First-principles data

crystal & symmetry & case & functional & migration barrier E_m for 3D Na diffusion by the vacancy mechanism [eV] \\
\hline
cubic Na2Sr2(O2)3 & I2_13 & ion: Na, by: vacancy, directions: 3 & r2SCAN (on a learned potential's structures, which DFT didn't relax again where its forces were small, with any size correction from that potential's own relaxations) & 0.51 \\